First-principles data

WC gives SnGe2SeTe2 in P-3m1 (+3% biaxial strain in the (11-20) plane) an average DOS within approximately ±0.2 eV of the Fermi level of 0.034 states/eV per atom. HSE12s gives TiPd2In in P4/mmm, No. 123 an average DOS within approximately ±0.2 eV of the Fermi level of 0.342 states/eV per atom and a Fermi velocity averaged over the Fermi surface of 4.998 10⁵ m/s. rev-vdW-DF2 gives HfSnSe4 in C2/m, No. 12 (cell parameters taken from HfSnS4) (remark: doubtful) an average DOS within approximately ±0.2 eV of the Fermi level of 0.291 states/eV per atom. DFT (PBEsol) gives Fe2Pt in C2/m, No. 12 an average DOS within approximately ±0.2 eV of the Fermi level of 0.847 states/eV per atom, a spin polarization P close to the Fermi level of -43.22 % and a highest spin magnetic moment among all atomic sites of 2.809 μB. DFT (PBEsol) gives Pt2CuAl in P2/m, No. 10 (-2% [001] uniaxial strain) an average DOS within approximately ±0.2 eV of the Fermi level of 0.491 states/eV per atom, a Fermi velocity averaged over the Fermi surface of 4.915 10⁵ m/s, an E(ε) − E(0) of 2.108 meV atom⁻¹ and a longitudinal stress in uniaxial tension (+) or compression (−) of -1.920 GPa. r2SCAN meta-GGA gives AgSnSb in P3m1, No. 156 ((0001) in-plane biaxial strain of +1%, no out-of-plane cell relaxation) an average DOS within approximately ±0.2 eV of the Fermi level of 0.426 states/eV per atom, a Fermi velocity averaged over the Fermi surface of 8.335 10⁵ m/s, an E(ε) − E(0) of 1.603 meV atom⁻¹ and an average of the two in-plane principal stresses (tension taken as positive) of 1.048 GPa. HSE06 hybrid DFT gives Co4CuSn5 in P4/mmm, No. 123 an average DOS within approximately ±0.2 eV of the Fermi level of 0.289 states/eV per atom, a spin polarization P close to the Fermi level of 18.22 % and a highest spin magnetic moment among all atomic sites of 1.380 μB. r2SCAN meta-GGA predicts that BaAg2MnSe4 in I222, No. 23 (cell parameters taken from BaAg2MnS4) has an average DOS within approximately ±0.2 eV of the Fermi level of 0.345 states/eV per atom, a spin polarization P close to the Fermi level of 59.60 % and a highest spin magnetic moment among all atomic sites of 3.616 μB. vdW-DF-C09 predicts that HfPtVS6 in P312 (on the lattice of HfZrVS6) has an average DOS within approximately ±0.2 eV of the Fermi level of 0.429 states/eV per atom, a spin polarization P close to the Fermi level of 98.56 % and a highest spin magnetic moment among all atomic sites of 1.156 μB. r2SCAN meta-GGA gives Mo2Ag3Co3 in Amm2 (-3% uniaxial strain along [010]) an average DOS within approximately ±0.2 eV of the Fermi level of 0.687 states/eV per atom, a spin polarization P close to the Fermi level of 28.01 % and a highest spin magnetic moment among all atomic sites of 1.510 μB. DFT (PBEsol) predicts that CaIrPb2 in Cmcm, No. 63 ((001) in-plane biaxial strain of +2%, no out-of-plane cell relaxation) has an average DOS within approximately ±0.2 eV of the Fermi level of 0.526 states/eV per atom, an E(ε) − E(0) of 8.751 meV atom⁻¹ and an average of the two in-plane principal stresses (tension taken as positive) of 2.790 GPa. DFT-LDA gives MgIrSn2 in Cmcm, No. 63 (+3% [001] uniaxial strain) an average DOS within approximately ±0.2 eV of the Fermi level of 0.306 states/eV per atom. GAM predicts that W2Mo2CrN5 in P3m1, No. 156 (+1.5% [0001] uniaxial strain) has an average DOS within approximately ±0.2 eV of the Fermi level of 0.732 states/eV per atom, an E(ε) − E(0) of 3.654 meV atom⁻¹ and a longitudinal stress in uniaxial tension (+) or compression (−) of 8.112 GPa. DFT-LDA predicts that Sr2CoPd3Al4 in P-4m2, No. 115 has an average DOS within approximately ±0.2 eV of the Fermi level of 0.638 states/eV per atom and a highest spin magnetic moment among all atomic sites of 0.000 μB. PBEsol+SOC predicts that HfNbGe2 in P-6m2 (at 5 GPa) has an average DOS within approximately ±0.2 eV of the Fermi level of 0.519 states/eV per atom. OFR2 gives LaOs2Hg2C in P4/mmm, No. 123 (cell parameters taken from LaOs2Zn2C) an average DOS within approximately ±0.2 eV of the Fermi level of 0.466 states/eV per atom.